Simulation summary

At the r²SCAN level, the substitutional-interstitial Ti-O pair (Ti on the Al site) in RuAl (ruthenium aluminide) in Pm3̄m, cubic (CsCl type structure, 108-site supercell, 1.92 Å apart, sharing no host neighbours, O beside 1 Al) shows a minimum O-Al distance of 1.77 Å.